Computed values

RPBE run on Cu substituting for Al at the Σ7 (321)[-111] symmetric tilt grain boundary in CsCl-type RuAl, one solute atom per 1.00 nm² (remark: not checked against measurements) finished: solute segregation energy to the energetically preferred site from a substitutional site in bulk RuAl (negative if bound) = -0.41 eV
r2SCAN on HSE06 geometries run on ordered Hf0.5Zr0.5O2 in Pc, monoclinic, pair made of a Ta substitutional on Hf and a N substitutional on O (Ta_Hf–N_O), polar orthorhombic phase, Hf and Zr in alternate (001) planes, charge -1, spin 1/2, on the O site with 2 Hf and 2 Zr at a mean 2.19 Å, about C1 symmetry, nucleus: O with 1 Hf at 2.01 Å, 1 Ta at 2.14 Å and 1 Zr at 2.15 Å, 2.14 Å from the atom with the most spin finished: ¹⁷O nuclear quadrupole coupling e²Qq/h = 2.02 MHz, N↑ − N↓ in the atom's Voronoi cell = 0.039 electrons
harmonic transition-state theory on RPBE//rev-vdW-DF2 run on loss of one H atom from adsorbed CH2C(OH)CHCO to the Pt(111) surface, leaving CH2C(O)CHCO* and H* finished: log10 of the forward rate coefficient in s⁻¹ at 200 °C = 7.9, log10 of the forward rate coefficient in s⁻¹ at 300 °C = 8.8, log10 of the forward rate coefficient in s⁻¹ at 400 °C = 9.4, base-10 logarithm of the per-site reverse rate constant in s⁻¹ at 300 °C and unit coverages = 10.1, base-10 logarithm of the reactive sticking coefficient at 300 °C = 0.0
PBEsol on HSE06 geometries run on β-Ga2O3, pair made of an In substitutional on Ga and a Ca substitutional on Ga (In_Ga–Ca_Ga), charge 0, spin 1/2, on the Ga site with 6 O at a mean 2.00 Å and the Ga site with 6 O at a mean 2.00 Å, about C1 symmetry, nucleus: In with 6 O at 2.08 to 2.21 Å, part of the defect, 5.03 Å from the atom with the most spin finished: ¹¹⁵In nuclear quadrupole coupling constant = 133 MHz, N↑ − N↓ in the atom's Voronoi cell = 0.000 electrons
BEEF-vdW on rev-vdW-DF2 geometries run on bare MgO(100) surface, ordered monolayer of the alcohol C18H38O (R-OH → RO* + H*, R = octadecyl, H* on a surface anion), 4.55 molecules per nm², 2 per cell (remark: this kind of calculation missed its lab check; such changes were mostly too negative; protons moved, so the layer isn't quite the equation's product) finished: work function change upon coating (vacuum level shift, no band bending) = 0.08 eV
optB88-vdW//rev-vdW-DF2 run on reaction CCC* → C2* + C* on Al/Cu-terminated η2-CuAl(001) (axes b < c < a) (remark: not checked against measurements) finished: reaction energy relative to isolated adsorbed species, without coadsorbate interactions = -0.13 eV
optB88-vdW//rev-vdW-DF2 run on reaction AlCpI* → AlI* + (Cp)* on Al/Cu-terminated θ-CuAl2(101) (remark: this method puts whole depositions too far uphill) finished: reaction energy relative to isolated adsorbed species, without coadsorbate interactions = 0.07 eV
r2SCAN + T-matrix and Boltzmann transport run on β-Si3N4, Pt interstitial (Pt_i), neutral, 1e20 defects/cm³, 300 K, relaxation-time approximation (remark: this method missed its lab check; may not be converged in the phonon mesh; the change in the bonds probably reaches beyond the atoms calculated; this method makes the pure crystal's conductivity far too high) finished: upper cutoff frequency for 50% of the cumulative phonon thermal conductivity = 5.2 THz, cutoff phonon mean free path for 50% accumulation of κ_lat = 150 nm
optB88-vdW on rev-vdW-DF2 geometries run on clean aluminum (111) surface, ordered monolayer of the thiol C10H5F17S (R-SH → RS* + ½ H2, R = 1H,1H,2H,2H-perfluorodecyl), 3.63 molecules per nm², 1 per cell (remark: not checked against measurements; noisy by about 0.05 eV) finished: work function of the bare surface = 4.23 eV
RPBE on rescaled r2SCAN geometries run on NiSi in Pnma, orthorhombic, Pt-N pair (Pt on Ni's site and N off-centre on a vacant Ni site), MnP type structure, 96-site supercell (remark: not checked against measurements; may include binding to the vacancy beside N) finished: binding energy E_b in the most energetically favorable arrangement identified (positive values indicate attraction) = 0.309 eV
DD-PBE0 on HSE06 geometries run on wurtzite AlN in P63mc, Ti on Al's site next to Zr on Al's site, charge +1, spin 1/2, about Cs symmetry, nucleus: Zr with 5 N at 2.03 to 2.87 Å, part of the defect, 3.12 Å from the atom with the most spin (remark: hardly checked against measurements for such a metal; the isotropic part lacks core polarization) finished: anisotropic component (A∥ − A_iso)/2 of the ⁹¹Zr hyperfine tensor = -1.92 MHz
HSE06 on r2SCAN geometries run on amorphous InZnO_x (In/Zn = 1/2), O atom (bonded to 2 In and 2 Zn at 2.07 to 2.17 Å), defect-free, quenched sample 7 (remark: such values missed their lab check; a learned potential made the glass) finished: nuclear quadrupole coupling constant C_Q of ¹⁷O = 2.60 MHz
r2SCAN ΔSCF run on alpha-Al2O3, pair made of a Ge substitutional on Al and a Ga substitutional on Al (Ge_Al–Ga_Al), charge -1, atom: O with 2 Al at 1.81 to 1.83 Å, 1 Ga at 2.00 Å and 1 Ge at 2.30 Å, 2.0 Å from the defect (remark: such values missed their lab check) finished: O 1s XPS chemical shift relative to the defect-free host = -1.26 eV, initial-state term of ΔE_B(O 1s) (defective minus perfect crystal) = -0.77 eV, screening contribution to the O 1s binding-energy shift with respect to the pristine crystal = -0.49 eV
HSE run on cassiterite (SnO2), Co substitutional on Sn (Co_Sn), charge +1, spin 1, about C2v symmetry, nucleus: O with 1 Co at 1.99 Å and 2 Sn at 2.28 Å, 1.99 Å from the atom with the most spin (remark: the ground state is unsure) finished: ¹⁷O principal hyperfine coupling constant (smallest in magnitude) = 35.3 MHz, ¹⁷O A-tensor eigenvalue of intermediate magnitude = 35.8 MHz, ¹⁷O principal hyperfine coupling constant (largest in magnitude) = -157 MHz, core spin-polarisation contribution to A_iso(¹⁷O) = 55.5 MHz
LAK on r2SCAN geometries run on a-InGaZnO (In:Ga:Zn = 3:2:1), Ga atom (bonded to 5 O; 3.25 Å from the defect) at interstitial H (charge -1; as H on metal; nearest metals Ga at 1.7 Å, In at 2.1 Å, In at 2.1 Å, In at 2.9 Å and Ga at 3.2 Å) (remark: such values missed their lab check; a learned potential made the glass; usually not the lowest form at this charge) finished: ⁷¹Ga quadrupole coupling constant (C_Q) = 18.2 MHz
r2SCAN+rVV10 run on zinc blende GaN with Mg on 16.7% of the cation sites and Ge on 16.7% of the cation sites, stress-free, one quasi-random Ga32Mg8Ge8N48 cell (remark: not checked against measurements) finished: a-axis lattice parameter = 4.509 angstrom
r²SCAN run on InSb (space group F-43m) doped with 4.5×10²⁰ cm⁻³ Te occupying 3.12% of the Sb sublattice, periodic array of neutral dopants, at the undoped r2SCAN+rVV10 lattice (remark: not checked against measurements; rough, as the carriers share unlike valleys) finished: mean linear strain ε_lin if the fixed-cell constraint were released = 0.216 %, Δa/a per unit doping concentration = 4.78 Å³, calculated E_g(strained) − E_g(unstrained) for the dopant-induced lattice strain alone = -0.039 eV
r²SCAN run on α-In2Se3-prototype monolayer AlGaSe2Te (top to bottom Se-Ga-Te-Al-Se), the polar form is the one with its fourfold metal below, in the reversed form with its fourfold metal above, on the polar form's lattice (remark: not checked against measurements; the polar form is unstable) finished: voltage of the top-side vacuum with respect to the bottom-side vacuum = 1.399 V
r²SCAN run on NbB2 in P6/mmm, Si on Nb's site (remark: not checked against measurements; the ideal crystal is unstable in this method) finished: dissolution energy of Si with elemental bulk Si and Nb as reference states = 5.10 eV
DD-r2SCAN run on zinc-blende GaAs in F-43m, interstitial W, net spin 1 μB at charge +1 and 0 μB at charge 0 finished: configuration coordinate displacement ΔQ for the +1/0 transition = 2.94 amu^½ Å, max. atomic displacement, +1/0 = 0.16 angstrom
harmonic transition-state theory on optB88-vdW//rev-vdW-DF2 run on reaction SiCH3* → CH3* + Si* on Co/Si-terminated CoSi(100) precovered with 6.8 N per nm², 1.17 nm² cell (remark: the same calculation in rev-vdW-DF2 missed its lab check on clean surfaces' barriers; the surface itself rearranges; the layer rearranges into a lower form than its reference; the layer has a lower arrangement that the search missed; counts from the reactant's rearranged layer; may include a further rebuilding of the surface) finished: log10 of the forward rate coefficient in s⁻¹ at 200 °C = 1.3, log10 of the forward rate coefficient in s⁻¹ at 300 °C = 3.3, log10 of the forward rate coefficient in s⁻¹ at 400 °C = 4.7
r²SCAN run on a-InGaZnO (In:Ga:Zn = 3:1:2), Zn atom (bonded to 5 O; 3.29 Å from the defect) at interstitial H (charge -1; as a hydroxyl; nearest metals In at 2.5 Å, In at 2.6 Å, Zn at 2.6 Å, Zn at 2.7 Å and Zn at 2.7 Å) (remark: not checked against measurements; a learned potential made the glass; metals trap two of the electrons, and in HSE06 such forms are almost never as stable as charge +1; includes a lasting rearrangement of the glass; without the cell's charged background, about 0.2 eV higher per unit of positive charge; with the core hole its sign may differ) finished: initial-state chemical shift of the Zn 1s binding energy from its mean in the defect-free film = -0.52 eV, Zn 1s BE shift (initial state only, same atom, defective minus pristine) = -0.10 eV
r2SCAN-D4/SMD//B3LYP-D4 run on F⁻-mediated hydrolysis of the Si–O linkage in the SiO2 model compound SiF3-OSi(OH)3 under aqueous conditions, 3 further explicit waters, etchant at 1 mol/L, associative path (remark: this method missed its lab check; in ωB97M-V/SMD it lies below a neighboring minimum, so is no barrier from that side) finished: ΔG‡ of TS4 (Si–O bond scission) measured from the separated reactants at 25 °C = -0.3 kJ mol⁻¹
r²SCAN run on Si dangling bond with N_3 back-bonding and an added Cl, near the Si3N4/Al0.25Ga0.75N interface on the polar faces, 1.0 Å into the amorphous Si3N4 from interface 2, the N face, (000-1), of Al0.25Ga0.75N against Si3N4 (remark: one site in one model; the site was built around H, so may be tight; a lower structure may be missing; not checked against measurements) finished: binding energy of Cl relative to a free Cl atom (positive if bound), charge state 0 before and after binding = 3.84 eV, energy released on binding a free Cl atom when E_F lies at the top of the Al0.25Ga0.75N valence band = 1.30 eV, Cl removal energy referenced to the free atom at E_F = (E_c + E_v)/2 of Al0.25Ga0.75N (positive if bound) = 2.75 eV, energy released on binding a free Cl atom with the Fermi level at the bottom of the Al0.25Ga0.75N conduction band = 3.84 eV
r2SCAN with HSE06 band edges run on Si2CN4 in Aea2, orthorhombic, W interstitial (W_i), with chemical potentials relative to the elements of -1.76 eV for W (remark: a lower state may be missing; the host itself is unstable; the chemical potentials are unsure; an unsure finite-size correction; not checked against measurements) finished: E_form at the VBM (q = +3) = 1.54 eV, E_form at the VBM (q = +2) = 1.90 eV, E_form at the VBM (q = -3) = 19.05 eV
r²SCAN run on a-InGaZnO (In:Ga:Zn = 1:1:2), O atom (bonded to 2 Ga and 1 Zn at 1.87 to 1.94 Å), defect-free, quenched sample 7 (remark: such values missed their lab check; a learned potential made the glass) finished: nuclear quadrupole coupling constant C_Q of ¹⁷O = 5.00 MHz, η_Q = 0.17
ωB97M-V/SMD//B3LYP-D4 run on transition state in the aqueous cleavage of the Zr-O bond of Zr(OSiH3)2(OH)-OSiH3 (a cluster model of a silicate of Zr) by water, 3 further explicit waters, in pure water, hydrolysis; at this point: Zr-O breaks finished: bond order (Wiberg) of the Zr–O linkage to the departing fragment = 0.03, q_IAO(central Zr) = 1.77 e, charge of the departing O atom in the intrinsic atomic orbital basis = -0.89 e
r²SCAN run on a-InGaZnO (In:Ga:Zn = 4:1:1), In atom (bonded to 6 O; to 5 O without the defect; 3.00 Å from the defect) at an O vacancy (charge +2; the missing O was bonded to 3 In; nearest metals In at 2.3 Å, In at 2.5 Å, In at 2.8 Å, In at 3.0 Å and In at 3.1 Å) (remark: such values missed their lab check, which had only other elements; a learned potential made the glass) finished: nuclear quadrupole interaction constant C_Q(¹¹⁵In) = 304 MHz, η_Q = 0.38
r2SCAN+rVV10 run on freestanding HfO2 membrane with (201) faces and 8 cation layers, derived from the antipolar orthorhombic Pbca polymorph, indexed on a 10.0 × 5.2 × 5.0 Å cell, with 6 H2O taken up on each face per 74 Å² cell (remark: not checked against measurements) finished: average Bader charge of surface H2O not bonded to any cation = 0.01 e, mean H2O–cation bond distance for surface H2O with 1 cation neighbour = 2.23 angstrom, net Bader charge averaged over surface H2O units each bonded to 1 metal ion = 0.01 e
r²SCAN run on underdense amorphous InGaZnO4 of density 4.75 g/cm³, O atom (neighbours Ga at 1.85 Å (which has 3 O), Ga at 1.90 Å (4 O), Zn at 2.07 Å (4 O); 3.34 Å from the defect) at an O vacancy holding one H (charge 0; as H on metal; the missing O was bonded to 2 In, 1 Ga and 1 Zn; nearest metals In at 1.9 Å, In at 2.5 Å, Zn at 2.6 Å, Ga at 2.9 Å and Zn at 3.4 Å) (remark: a learned potential made the glass; it may ionize in a larger cell; this form is never the stable one in HSE06) finished: s contribution to the local spin moment in the PAW sphere = 0.010 electrons, on-site p spin magnetisation within the PAW radius = 0.045 electrons
rev-vdW-DF2//r2SCAN+rVV10 run on O/CoSi2(111) (Si-Co-Si trilayer termination) at 12.8 O nm⁻², from the clean surface, removal of one surface atom as CoO(g), 1.10 nm² cell (remark: not checked against measurements; a rebuilt layer, which a real surface needn't reach; an upper bound) finished: removal energy at the easiest site found, with any ligands taken from the surface = 9.26 eV
rev-vdW-DF2 run on reaction N2H4* → 2 NH2* on Ru(10-15) precovered with 1.2 dmpd per nm², 1.69 nm² cell, dmpd: 2,4-dimethylpentadienyl (remark: this method missed its lab check on clean surfaces' barriers; any barrier to entering the layer is left out) finished: transition-state level on the energy profile, with the gas-phase reactant as zero = -1.25 eV